Simulation summary

rev-vdW-DF2 gives Zn_2/graphene (putative global minimum, unreacted with the surface) (remark: the same calculation in r2SCAN+rVV10 missed its lab check) a binding energy per atom against isolated adatoms (positive if bound) of 0.01 eV, an energy to detach one atom as an isolated adatom of 0.03 eV, an energy per atom relative to the bulk metal of 0.96 eV and a binding energy per atom against free atoms (positive if bound) of 0.14 eV.
r2SCAN+rVV10 gives a 4-atom Zn cluster on monolayer MoTe2 (lowest form found, unreacted with the surface) (remark: this method missed its lab check) a binding energy per atom against isolated adatoms (positive if bound) of 0.31 eV, an energy to detach one atom as an isolated adatom of 0.40 eV, an energy per atom relative to the bulk metal of 1.17 eV, a binding energy per atom against free atoms (positive if bound) of 0.52 eV and an energy to split into adsorbed clusters of 2 and 2 atoms of 0.77 eV.
RPBE predicts that a 4-atom Au cluster on TiN(111) capped by 1 ML F occupying the N sites of the following layer (putative global minimum, unreacted with the surface) (remark: the same calculation in r2SCAN+rVV10 missed its lab check; the intact adatom is only metastable; a larger cell may hold a lower, longer shape; rests on an intact structure that is metastable against reacting with the surface; an idealized termination) has a binding energy per atom against isolated adatoms (positive if bound) of 1.29 eV and an energy to detach one atom as an isolated adatom of 1.99 eV.
r2SCAN+rVV10 predicts that a 3-atom Ni cluster on 4H-SiC(0001), with one H on each top Si atom (lowest form found, including any reaction with the surface) (remark: this method missed its lab check; it reacts with the surface, and a lower structure may well be missing) has a binding energy per atom against isolated adatoms (positive if bound) of 0.40 eV, an energy per atom relative to the bulk metal of 1.58 eV and a binding energy per atom against free atoms (positive if bound) of 3.27 eV.